First-principles data

NEVPT2 run on MgCaO₂ (R3̄m) finished: Ni(II) ³T2 crystal-field band energy = 0.984 eV, d–d excitation energy to the ³T_1(F) state of nickel(II) = 1.67 eV, Ni(II) ³T1(P) d–d band energy = 3.27 eV
DFT (r2SCAN) run on CuLu₈Ge₃O₂₀ (P1) finished: ρ_calc = 7.82 g/cm^3, signed distance to the hull of all other phases (positive above) = 82 meV per atom, cohesive energy = 6.29 eV atom⁻¹